Simulation summary

compound; system; theory; adiabatic ionization energy [eV]
gaseous BiMe2; name: dimethylbismuth; r²SCAN-D4//ωB97X-D3(BJ); 7.26